rev-vdW-DF2 predicts that the band of the O-H stretch of weakly hydrogen-bonded OH bonded to Si (one mode per cell) at the reacting site after the step O-H* + Si2Cl6 → O-Si(SiCl3)Cl2* + HCl (SiCl3 = trichlorosilyl) on OH-terminated amorphous SiO$_2$ (4.1 OH nm⁻²) (1.5 nm² cell) (remark: such values missed their lab check in r2SCAN+rVV10; one small patch, and a learned potential made the glass; the product may have lower forms) has a harmonic vibrational wavenumber ν̃ of 3560 1/cm.
r2SCAN predicts that the O interstitial next to an Au substitutional in diamond cubic Si (charge +1, Cs symmetry, local vibrational mode: the 2nd highest of 2, mostly of atoms other than the defect's O) has an ω$_{harm}$ of 605 1/cm, a harmonic vibrational frequency (64-site supercell, single k-point) of 602 1/cm and a harmonic frequency ω with the defect oxygen atom labeled as ¹⁸O instead of ¹⁶O of 603 1/cm.